r2SCAN gives wurtzite ZnO co-doped with Li (4.17% of cation sites) and Al (4.17% of cation sites) (stress-free, one quasi-random Zn44Li2Al2O48 cell, single domain) (remark: not checked against measurements) a stiffness matrix element C11 of 204 GPa, a stiffness matrix element C12 of 121 GPa, a stiffness matrix element C13 of 105 GPa, a stiffness matrix element C33 of 213 GPa and a stiffness matrix element C44 of 39 GPa.

r2SCAN on HSE06 geometries predicts that a nitrogen-on-oxygen substitution in bixbyite Y$_2$O$_3$ (charge +3, spin 1, about C1 symmetry, nucleus: O with 4 Y at 2.24 to 2.35 Å, 2.94 Å from the atom with the most spin) (remark: this charge is never the stable one) has a nuclear quadrupole coupling constant of ¹⁷O of -0.91 MHz and a site spin magnetisation (Voronoi-cell integration) of 0.015 electrons.